olivine-type Ca₂SiSe₄
functional: DFT (r2SCAN)
ΔHf: -1.55 eV atom⁻¹

Sr₄Nd₄Ga₃AlO₁₆ (C2)
functional: rev-vdW-DF2
ΔHf: -2.97 eV atom⁻¹

Mg₁₆Hf₁₅ReB₆₄ (P6/mmm)
functional: DFT (r2SCAN)
ΔHf: -0.57 eV atom⁻¹

Mg₈Hg₃SnTe₁₂ (Cm)
functional: HSEsol
ΔHf: -0.72 eV atom⁻¹

AgVF₆ (Ia-3)
functional: DFT (r2SCAN)
ΔHf: -2.57 eV atom⁻¹

TaMoC₂ (P6₃/mmc)
functional: DFT (PBEsol)
ΔHf: -0.34 eV atom⁻¹

BeSnF₆ (R-3)
functional: DFT (r2SCAN)
ΔHf: -2.91 eV atom⁻¹

CuVMo3S8 (Pnnm)
functional: DFT (r2SCAN)
ΔHf: -0.92 eV atom⁻¹

MgTa2O6 (P312)
functional: hybrid DFT (HSE06)
ΔHf: -2.92 eV atom⁻¹

MoTe₂O₇ (P2₁/c)
functional: r2SCAN+rVV10
ΔHf: -1.51 eV atom⁻¹

Ag4V2O7 (C2/c)
functional: DFT (r2SCAN)
ΔHf: -1.46 eV atom⁻¹

KNi₃₄Zn₂₃GaGe₅ (Cmmm)
functional: DFT (r2SCAN)
ΔHf: -0.17 eV atom⁻¹